AM05 predicts that Heusler HfCu$_2$Al in Fm-3m has a density of states N(E) averaged over approximately E$_F$ ± 0.4 eV of 0.302 states/eV per atom.
DFT (PBEsol) gives the (110) facet of tetragonal TiAu$_3$Zn$_2$ in P4/mmm (8.6 Å thick film) a γ$_{surf}$ of 1.28 J m⁻².
SevenNet-l3i5 (machine-learned potential) gives a substitutional F impurity at the O site (FO) (next to 2 Zr) in trigonal Ba$_3$Zr$_2$TaO$_9$ in P-3m1 (substitution level 1/18) a substitution energy E$_{sub}$ of 0.93 eV.
DFT (PBEsol) gives trigonal LaSnSbO6 in P312, #149 a formation enthalpy of -2.25 eV per atom.